Crystal, Space group, Method, Result
orthorhombic potassium iron nickel fluoride K4FeNi3F12, No. 65, DFT (r2SCAN), magnetic moment per atom 0.10 Bohr magnetons per atom
Ge5C3, P-43m, GFN1-xTB (tight binding), G_VRH 68.16 GPa; modulus of elasticity (Hill average) 172.1 GPa; elastic tensor component C11 193.2 GPa; elastic tensor component C12 84.38 GPa; elastic tensor component C44 79.24 GPa; Hill-averaged Poisson ratio 0.262